{"compound": "barium tin titanium oxide Ba2SnTiO6", "space_group": "P4mm, no. 99", "method": "GW (G0W0 from PBE)", "computed energy band gap [eV]": 4.2}
{"compound": "aluminum oxide Al2O3", "space_group": "R3m, no. 160", "system": "-0.75% uniaxial strain along [11-20]", "method": "r²SCAN", "computed energy band gap [eV]": 4.8, "measured": "unstrained Al2O3 (α (sapphire), R-3c): band gap = 8.8 eV"}